Calculated properties

In3GaTe2Se2 (F222, #22); DFT (r2SCAN) (remark: doubtful: the gap is so narrow that the bands may be inverted); electron effective mass: 0.20 mₑ
SnWO5 (Pm, #6), +1.5% biaxial strain in the (010) plane; DFT-PBE; electron effective mass: 0.41 mₑ
ordered Ga0.5Al0.5As (Cm, #8), +2% biaxial strain in the (001) plane; DFT-PBEsol; electron effective mass: 0.07 mₑ
cubic KTaO3, -2% biaxial strain in the (001) plane; DFT-PBE; electron effective mass: 0.40 mₑ [experimental value: KTaO3 (Pm-3m): electron mass = 0.5 m_e (density-of-states, degenerate n-type, Schottky barrier tunnelling)]
ordered Hg0.125Zn0.875Te (Pm, #6); RPBE; electron effective mass: 0.06 mₑ
Sc2GaAlO6 (R3, #146); MS2; electron effective mass: 2.50 mₑ
KLuTi2O6 (Amm2, #38); PBEsol+U; electron effective mass: 1.54 mₑ
15R-ZnS, -1% biaxial strain in the (0001) plane; DFT-PBE; electron effective mass: 0.17 mₑ [experimental value: unstrained ZnS (phase not stated): electron mass = 0.28 m_e (at Γ)]
Ga2Al2P3As (Amm2, #38), +3.6% shear strain between [001] and [010]; DFT-PBEsol (remark: doubtful: the result may have an error that comes from the set-up or the analysis); electron effective mass: 0.30 mₑ
AlBAs2 (R3m, #160); DFT-PBE; electron effective mass: 0.12 mₑ
Ga3Al3As2Sb4 (Cm, #8); DFT-PBEsol; electron effective mass: 0.12 mₑ
ordered GaSe0.75S0.25, two-dimensional crystal; DFT-PBE; electron effective mass: 0.18 mₑ
SnO, two-dimensional crystal, +1.5% uniaxial strain along a shortest lattice vector; DFT-PBEsol; electron effective mass: 0.94 mₑ
m-HfO2, -1.2% biaxial strain in the (001) plane; DFT-PBEsol; electron effective mass: 1.22 mₑ
ordered W0.5Mo0.5O3 (Cmm2, #35), -1% uniaxial strain along [100]; vdW-DF-C09 (remark: doubtful); electron effective mass: 0.38 mₑ
GaAl2B2N5 (Cm, #8), +1% uniaxial strain along [001]; DFT-PBEsol; electron effective mass: 0.41 mₑ
K4TiCO6 (C2, #5); DFT (r2SCAN); electron effective mass: 0.63 mₑ
NbOCl3 (P42/mnm), at 3 GPa; rev-vdW-DF2; electron effective mass: 1.01 mₑ
LuGa2AlSe6 (R3, #146); DFT-PBE (remark: doubtful: the gap is so narrow that the bands may be inverted); electron effective mass: 0.05 mₑ
ordered GaP0.75As0.25 (Cm, #8), +3% uniaxial strain along [010], other dimensions held; DFT-PBEsol; electron effective mass: 0.07 mₑ
LiSrLaTi3O9 (P3m1, #156); DFT-PBE; electron effective mass: 0.98 mₑ
ordered MoSe0.5S1.5 (P3m1, #156), +1.6% biaxial strain in the (0001) plane; GFN1-xTB (tight binding) (remark: doubtful: it relaxed to a cell whose proportions differ from the given one's by over 8%); electron effective mass: 0.79 mₑ
SrCaZr2O6 (Pmm2); DFT-PBE; electron effective mass: 0.66 mₑ
In2GaAlS6 (R3, #146); DFT-PBE; electron effective mass: 0.11 mₑ
ordered Hf0.25Ti0.75O2 (P2, #3), +3% biaxial strain in the (001) plane; DFT-PBEsol (remark: doubtful); electron effective mass: 2.57 mₑ
Pb4Sn2Bi2O13 (Imm2, #44); optB88-vdW; electron effective mass: 0.83 mₑ
ScGa3Al2N6 (Cm, #8); DFT-PBE; electron effective mass: 0.24 mₑ
YAlN2 (R-3m); DFT-PBE; electron effective mass: 0.29 mₑ
Na3Li3CdBr8 (C2/m, #12), -0.75% biaxial strain in the (100) plane; PW91; electron effective mass: 0.39 mₑ
InGa5P3As3 (Cm, #8), -2.25% biaxial strain in the (001) plane, other dimensions held; PBEsol+D3(BJ); electron effective mass: 0.13 mₑ
LiAgClBr (P4/mmm, #123); DFT-PBE; electron effective mass: 0.28 mₑ
In4AlGaSe3S3 (Cm, #8), +2% biaxial strain in the (001) plane, other dimensions held; PBE+D3(BJ); electron effective mass: 0.24 mₑ